Calculated properties

crystal; case; method; remark; result
MoS2 monolayer in which one upper S atom in 16 is vacant; etch step COF2(g) → COF (near the surface, with no covalent bond to it) + F (on 3 Mo) (COF2 breaking its C-F bond), computational cell spanning 1.40 nm² in the surface plane; HSE06-D3(BJ)//r²SCAN+rVV10; not checked against measurements; "reactant adsorption energy (negative if bound) -0.27 eV; product energy relative to the separated reactants 1.30 eV"
the reaction 3 HfSi(s) + Si3H8(g) → 3 HfSi2(s) + 4 H2(g); -; optB88-vdW//rev-vdW-DF2; not checked against measurements; "E_elec(products) − E_elec(reactants) -0.68 eV; Δ_rG at 200 °C, p_i = 1 bar for every gas -2.16 eV; Δ_rG at 300 °C, p_i = 1 bar for every gas -2.43 eV; Δ_rG at 400 °C, p_i = 1 bar for every gas -2.71 eV"